DFT results

SnCu4Sc (1 0 0) [F-43m], terminated by a half layer of Sc, with 2 Cu beneath; DFT-r2SCAN; surface energy: 1.3 J m-2
Cr2CoO4 spinel (1 1 0), terminated by a half layer of O, with a half layer of Cr, a half layer of O and CoCrO2 beneath; r2SCAN+U; surface energy: 2.3 J m-2
Tl3Ho (1 0 0) [Pm-3m], terminated by a half layer of Tl, with HoTl beneath; DFT-r2SCAN; surface energy: 0.8 J m-2
anorpiment (As2S3) [P-1], (001) surface, ending in S over As, S, As, S and S; r2SCAN+rVV10; surface energy: 0.1 J m-2
Al7Au3Nd (10-11) [R-3c], terminated by a half layer of AuAl, with Al, Al, AuAl and Nd beneath; DFT-r2SCAN; surface energy: 1.4 J m-2
LaPdP [P63/mmc], (10-10) surface, ending in half a plane of La over PdP; DFT-r2SCAN; surface energy: 1.5 J m-2
Na2Cu(SO4)2·2H2O [P21/c], (010) surface, ending in H over O; DFT-r2SCAN; surface energy: 0.3 J m-2
ThSi2-type YSi2 [I41/amd], (105) surface, ending in Si over Y, Si and Si; DFT-r2SCAN; surface energy: 0.6 J m-2
simple cubic Sb (2 1 0), terminated by a half layer of Sb, with Sb beneath; r2SCAN+rVV10; surface energy: 0.5 J m-2
TiO [P-62m], (10-11) surface, ending in O over Ti; DFT-r2SCAN; surface energy: 1.7 J m-2
Al8Fe2La (0 1 0) [Pbam], Al-terminated, with LaAl beneath; DFT-r2SCAN; surface energy: 1.5 J m-2
MgIn2O4 [P4122], (100) surface, ending in half a plane of O over half a plane of In, half a plane of O and MgIn3O4; DFT-r2SCAN; surface energy: 1.7 J m-2
FeBaN2 (1 3 0) [Cmce], Ba-terminated, with N, Fe, N and Ba beneath; DFT-r2SCAN (remark: The ionisation energy lies outside the usual range, so it may be wrong); surface energy: 0.8 J m-2
Al2TaTi3 (10-10) [P-3m1], TiAl-terminated, with TiTa beneath; DFT-r2SCAN; surface energy: 2.4 J m-2
MoBiO4 (0 1 0) [Cmcm], terminated by a half layer of O, with MoO beneath; DFT-r2SCAN; surface energy: 1.2 J m-2
BaGeSiS4 (0 0 1) [P2_1/m], terminated by 2 S, with BaGeSi beneath; r2SCAN+rVV10; surface energy: 0.3 J m-2
Rh4In3Ga [P4/mmm], (100) surface, ending in half a plane of Rh over In3Ga; DFT-r2SCAN; surface energy: 1.8 J m-2
InSc3S (1 0 1) [Pnma], terminated by 2 Sc, with S beneath; DFT-r2SCAN; surface energy: 1.2 J m-2
Ni2HfSi2 (1 0 3) [I4/mmm], Ni-terminated, with Si beneath; DFT-r2SCAN; surface energy: 1.8 J m-2
La3PdAg2In3 [P-62m], (10-10) surface, ending in La over Ag; DFT-r2SCAN; surface energy: 1.0 J m-2
SmPdSb [P63/mmc], (11-24) surface, ending in SmPdSb over SmPdSb; DFT-r2SCAN; surface energy: 0.9 J m-2
rutile GeO2 (1 0 0), O-terminated, with Ge beneath; DFT-r2SCAN; surface energy: 1.2 J m-2
EuIn2P2 [P63/mmc], (0001) surface, ending in In over P; r2SCAN+rVV10; surface energy: 1.1 J m-2
cation-ordered rock-salt NbLi3O4 (1 0 0), Li3O3-terminated, with NbO beneath; DFT-r2SCAN; surface energy: 0.7 J m-2
AlSc2Si2 (3 1 0) [P4/mbm], Si-terminated, with Sc beneath; DFT-r2SCAN; surface energy: 1.3 J m-2
Ba3NF3 (0 0 1) [P2_1/m], F-terminated, with Ba beneath; DFT-r2SCAN; surface energy: 0.4 J m-2
SrBe13 [Fm-3c], (111) surface, ending in half a plane of Be over 3 Be; DFT-r2SCAN; surface energy: 2.2 J m-2
InMnF3 (1 0 0) [P-1], In-terminated, with F beneath; r2SCAN+U+rVV10; surface energy: 0.3 J m-2
FeAsS [P21/c], (100) surface, ending in S over Fe; DFT-r2SCAN; surface energy: 1.3 J m-2
anti-Ruddlesden–Popper Ca4As2O [I4/mmm], (103) surface, ending in half a plane of Ca over As; DFT-r2SCAN; surface energy: 0.9 J m-2
B2AsP [P-4m2], (110) surface, ending in half a plane of B over AsP; DFT-r2SCAN; surface energy: 2.0 J m-2
Pd5Y3 (1 1 0) [Cmcm], Pd-terminated, with Pd and 2 Y beneath; DFT-r2SCAN; surface energy: 1.4 J m-2